Simulation summary

monoclinic Mg₅SnBr₁₂ (space group C2/m, No. 12)
functional: r²SCAN+rVV10
electrons per atom (filled shells, Sn 5s): 2.0
band centre from the valence band top (filled shells, Sn 5s): -4.89 eV
electrons per atom (filled shells, Sn 5p): 1.5
electrons per atom (filled shells, Br 4p): 5.6
band centre from the valence band top (filled shells, Br 4p): -2.72 eV

tetragonal SrPt₂Zn₉ (space group I4₁/amd, No. 141)
functional: r2SCAN
electrons per atom (filled shells, Pt 5d): 9.4
band centre from the Fermi level (filled shells, Pt 5d): -3.55 eV
electrons per atom (filled shells, Zn 3d): 10
band centre from the Fermi level (filled shells, Zn 3d): -7.54 eV

cubic MgSi₂₃ (space group Pm3̄n, No. 223)
functional: r2SCAN
electrons per atom (filled shells, Si 3p): 2.8
band centre from the Fermi level (filled shells, Si 3p): -4.14 eV

Ga2BiP (space group I-42d)
functional: r²SCAN+rVV10
electrons per atom (filled shells, Ga 4s): 1.1
band centre from the valence band top (filled shells, Ga 4s): -7.06 eV
electrons per atom (filled shells, Ga 4p): 1.9
electrons per atom (filled shells, Bi 6s): 1.5
band centre from the valence band top (filled shells, Bi 6s): -11.00 eV
electrons per atom (filled shells, Bi 6p): 3.3